## Mn3Pt5 (Cmmm), (221) surface plane
r²SCAN results
adsorption energy of H by r2SCAN: -0.61 eV

## Nb2Se (C2/m), (001) surface plane, slab: large
r²SCAN results
adsorption energy of H by r2SCAN: -0.30 eV

## Ti3O4 (I4/mmm), (100) surface plane
r²SCAN results
adsorption energy of H by r2SCAN: -0.104 eV

## MnCo5Ga6 (Immm), (123) surface plane
r²SCAN results
adsorption energy of H by r2SCAN: -0.33 eV
adsorption energy of S by r2SCAN: -1.55 eV
adsorption energy of H less that of S by r2SCAN: 1.22 eV

## PdPt2Sb2 (R-3m), slab: large
r²SCAN results
adsorption energy of H by r2SCAN: -0.32 eV
adsorption energy of S by r2SCAN: -0.57 eV
adsorption energy of H less that of S by r2SCAN: 0.25 eV

## Li3LaPt2 (C2/m), (001) surface plane
r²SCAN results
adsorption energy of H by r2SCAN: -0.58 eV
adsorption energy of CO by r2SCAN: -1.483 eV
adsorption energy of H less that of CO by r2SCAN: 0.90 eV

## Zr2S3 (Fddd), (100) surface plane, slab: large
r²SCAN results
adsorption energy of H by r2SCAN: 0.31 eV
adsorption energy of OH by r2SCAN: -1.288 eV
adsorption energy of H less that of OH by r2SCAN: 1.60 eV

## Cr2Mn3Ga (P4/mmm), (001) surface
r²SCAN results
adsorption energy of H by r2SCAN: -0.339 eV
adsorption energy of CO by r2SCAN: -1.40 eV
adsorption energy of H less that of CO by r2SCAN: 1.06 eV

## HfPdGa2 (Pnma), (211) surface plane
r²SCAN results
adsorption energy of H by r2SCAN: -0.70 eV
adsorption energy of N by r2SCAN: -0.91 eV
adsorption energy of H less that of N by r2SCAN: 0.214 eV

## ThCr2Si2-type BaPd2As2 (I4/mmm), (103) surface plane
r²SCAN results
adsorption energy of H by r2SCAN: 0.07 eV
adsorption energy of CO by r2SCAN: -0.842 eV
adsorption energy of H less that of CO by r2SCAN: 0.91 eV

## TiGaAl2 (I4/mmm), (112) surface
r²SCAN results
adsorption energy of H by r2SCAN: -0.46 eV
adsorption energy of OH by r2SCAN: -1.379 eV
adsorption energy of H less that of OH by r2SCAN: 0.92 eV

## W2Si (I4/mcm), slab: large
r²SCAN results
adsorption energy of H by r2SCAN: -0.96 eV